{"compound": "Ru", "space_group": "P6₃/mmc", "method": "RPBE", "remark": "not checked against measurements", "Ru Frenkel defect formation energy per pair, non-interacting limit [eV]": 10.29}